Simulation summary

| Crystal | System | Theory | Remark | Result |
|---|---|---|---|---|
| bcc W(110) / 7 atomic planes of N-terminated rock-salt TiN(111) / bcc Mo(110) junction | listed from the bottom up, matched at 10:9:10 surface cells, strained by up to 1.1%, close-packed rows parallel | r2SCAN | an idealized interface | interlayer spacing between the TiN and the upper Mo 1.24 Å; d_min(N-Mo) between the TiN and the top Mo 2.07 Å; d_min(Ti-Mo) between the TiN and the top Mo 2.87 Å |
| CsCl-type RuAl(110)–rock-salt TaN(111)–CsCl-type RuAl(110) trilayer with 11 atomic planes of Ta-terminated TaN | listed from the bottom up, matched at 8:12:8 surface cells, strained by up to 3%, each crystal's close-packed rows turned from the last one's by 7° then 7° | r2SCAN | an idealized interface; a layer is distorted or partly rebuilt | interlayer distance between TaN and the upper RuAl 2.28 Å; shortest interfacial N-Al distance, TaN to top RuAl 3.63 Å; shortest interfacial N-Ru distance, TaN to top RuAl 3.50 Å; shortest interfacial Ta-Al distance, TaN to top RuAl 2.73 Å; shortest interfacial Ta-Ru distance, TaN to top RuAl 2.47 Å |
| fcc Rh(111) / 4 atomic planes of CsCl-type RuAl(110) / fcc Rh(111) junction | listed from the bottom up, matched at 10:5:10 surface cells, strained by up to 3.2%, close-packed rows parallel, the two leads aligned | r2SCAN | an idealized interface | interlayer spacing between the RuAl and the upper Rh 2.19 Å; d_min(Al-Rh) between the RuAl and the top Rh 2.54 Å; d_min(Ru-Rh) between the RuAl and the top Rh 2.55 Å |
| C54 TiSi2(001) / 4 atomic planes of bcc Ta(110) / C54 TiSi2(001) junction | listed from the bottom up, matched at 4:10:4 surface cells, strained by up to 1.2%, each crystal's close-packed rows turned from the last one's by 4° then 4°, with a the shortest axis and c the longest | r2SCAN | an idealized interface | interlayer spacing (between the Ta and the upper TiSi2) 2.23 Å; minimum Ta–Si separation between Ta and the overlying TiSi2 2.62 Å; minimum Ta–Ti separation between Ta and the overlying TiSi2 2.76 Å |
| bcc W(110) / FeB-type TiSi(010) junction | listed from the bottom up, matched at 9:2 surface cells, strained by up to 2.5%, each crystal's close-packed rows turned from the last one's by 4° | r2SCAN | an idealized interface | interlayer distance, lower W to upper TiSi 2.19 Å; nearest-neighbour W–Si distance from the lower W to the upper TiSi 2.48 Å; nearest-neighbour W–Ti distance from the lower W to the upper TiSi 2.57 Å |
| face-centred cubic Rh(111) contact with a 15-atomic-layer rocksalt-structure TaN(111) interlayer, Ta-terminated | listed from the bottom up, matched at 4:3:4 surface cells, strained by up to 0.1%, each crystal's close-packed rows turned from the last one's by 30° then 30°, the two leads twinned | r2SCAN | an idealized interface; a lower structure may exist | d between underlying rhodium and TaN 2.17 Å; min. Rh-N interatomic distance, Rh/TaN (bottom interface) 3.53 Å; min. Rh-Ta interatomic distance, Rh/TaN (bottom interface) 2.41 Å |
| Si-terminated fluorite CoSi2(111) / CsCl-type IrAl(110) junction | listed from the bottom up, strained by up to 2.3%, each crystal's close-packed rows turned from the last one's by 9° | r2SCAN | an idealized interface | interlayer spacing (between the lower CoSi2 and the upper IrAl) 2.09 Å; minimum distance between Si in the bottom CoSi2 layer and Al in the top IrAl layer 2.41 Å; minimum distance between Si in the bottom CoSi2 layer and Ir in the top IrAl layer 2.31 Å; minimum distance between Co in the bottom CoSi2 layer and Al in the top IrAl layer 2.61 Å; minimum distance between Co in the bottom CoSi2 layer and Ir in the top IrAl layer 2.76 Å |
| hcp Ru(0001) / 7 atomic planes of Ta-terminated rock-salt TaN(111) / fcc Cu(111) junction | listed from the bottom up, matched at 12:9:13 surface cells, strained by up to 1.4%, each crystal's close-packed rows turned from the last one's by 30° then 14° | r2SCAN | an idealized interface; a lower structure may exist | d between underlying ruthenium and TaN 2.23 Å; min. Ru-N interatomic distance, Ru/TaN (bottom interface) 3.67 Å; min. Ru-Ta interatomic distance, Ru/TaN (bottom interface) 2.45 Å |